DFT results

Within HISS, MgCd₂HgTe₄ (space group P4̄2m) is found to have an energy of mixing from MgCd3Te4 and MgHg3Te4 in the P-43m structure of 1.421 meV/atom.